Sb4SeS (space group Pc, No. 7) was studied in MACE-MPA-0 (machine-learned potential), where its formation energy equals -0.05 eV/atom.

Within LDA, InGaN2 (space group P-4m2, No. 115) is found to have a lowest optical phonon at the zone centre (negative if imaginary) of 146.4 cm⁻¹.

NbVAsP (space group Imm2, No. 44) was studied in GGA-PBE, where its formation energy equals -0.71 eV/atom.

Within GGA-PBE, ScLuAl2O6 (space group Pmma, No. 51) (external pressure of 4 GPa) is found to have a lattice constant a of 7.419 Å, a lattice constant b of 5.150 Å, a lattice constant c of 5.100 Å, a density of 6.304 g/cm³, a mean distance to the nearest neighbour of 1.929 Å and a shortest distance from O to its first shell of neighbours of 1.865 Å.